8H-silicon carbide, -2.4% biaxial strain in the (11-20) plane, other dimensions held
functional: GFN1-xTB (tight binding)
hole mass (harmonic mean over directions): 0.862 m_e
energy relative to the unstrained cell: 21.64 meV/atom
mean in-plane stress, positive in tension: -13.43 GPa
measured: unstrained SiC (6H, P63mc): hole mass = 1 m_e (single overall value)

MgGeO3 (magnesium metagermanate) (P2_1/m, monoclinic)
functional: r2SCAN+D3(BJ)
hole mass (harmonic mean over directions): 3.563 m_e

α-CF4 (C2/c), at 1 GPa
functional: HSE06+D3
remark: doubtful
hole mass (harmonic mean over directions): 7.663 m_e

Ca4Bi2O (I4/mmm), +0.5% uniaxial strain along [100]
functional: WC
hole mass (harmonic mean over directions): 0.175 m_e
energy relative to the unstrained cell: 0.187 meV/atom
uniaxial stress, positive in tension: 0.454 GPa

Zn2HgS2Te (I-4m2, tetragonal), at 3 GPa
functional: AM05
hole mass (harmonic mean over directions): 0.188 m_e

CO2 (Cmce)
functional: r2SCAN+rVV10
hole mass (harmonic mean over directions): 2.678 m_e

Pb5STe4 (Imm2)
functional: DFT (LDA)
remark: doubtful
hole mass (harmonic mean over directions): 0.160 m_e

ordered Si2.5Ge0.5P4 (Cc, monoclinic)
functional: DFT (LDA)
hole mass (harmonic mean over directions): 1.351 m_e